First-principles data

tungsten iron carbide WFe₃C (space group No. 123) by r²SCAN with spin-orbit coupling in second variation → μ_orb of the most magnetic atom (r2SCAN) 0.059 μ_B
FeCoPd₂Pt₂ intermetallic (space group No. 38) by r²SCAN with spin-orbit coupling in second variation → μ_orb of the most magnetic atom (r2SCAN) 0.046 μ_B
Mn6FeIr4Ga (space group I-4m2) by r²SCAN with spin-orbit coupling in second variation → μ_orb of the most magnetic atom (r2SCAN) 0.042 μ_B